DFT results

crystal, space group, method, remark, aggregate compressional wave velocity VP [km s⁻¹], transverse sound velocity vt of the polycrystalline aggregate [km s⁻¹], Debye temperature from elastic wave velocities [K]
cubic MnZn12, Im-3, SevenNet-l3i5 (machine-learned potential), -, 3.367, 1.113, 152.0
cubic CaSrAgGa, F-43m, PET-OMAD-S (machine-learned potential), -, 3.367, 1.767, 198.2
orthorhombic Al2BiSbO8, Immm, HSE12, -, 7.564, 4.271, 646.5
monoclinic Nb4VW3Al4, P2/m, PBEsol, -, 5.787, 3.073, 405.6
cubic BaLaSn2O6, Fm-3m, HSE06, -, 5.675, 3.195, 434.3
cubic ScRhSe, F-43m, PBEsol, -, 5.104, 2.413, 308.2
cubic CoCu4Sn, F-43m, PET-OMat-S (machine-learned potential), not the ground state, 4.269, 1.937, 272.7
orthorhombic PdPt5Ag2, Immm, PBEsol, -, 4.312, 2.033, 274.8
orthorhombic TiWCN, Amm2, PBEsol, -, 7.497, 4.423, 677.5
cubic Ti8CO, Fm-3m, HSE06, -, 7.777, 4.356, 592.3
monoclinic Y2TaNbO8, C2, r²SCAN, -, 6.260, 3.334, 480.5
cubic NaCaAlH6, F-43m, PET-OMAD-S+D3(BJ) (machine-learned potential), -, 7.154, 4.327, 677.1